Calculated properties

r2SCAN+rVV10 predicts that one Ne atom in a-SiCN:H with 21 at.% H (modeled as Si46N32C26H28) (site of lowest insertion energy in one supercell, nearest atom of the unperturbed glass 2.34 Å from its center, tightest contact Ne–H 2.35 Å, thermal motion neglected) (remark: the glass is a bond-switching model; bonds of the glass change; counted from a lower form of the glass) has a Bader charge of Ne of -0.02 e, a largest displacement of an atom of the glass of 0.58 Å and a strain energy of the glass of 0.00 eV.